Calculated properties

Q: What does WC give for the (010) facet of AuCuSn2 (space group Pnnm) (14.4 Å thick layer)?
A: The work function is 4.22 eV.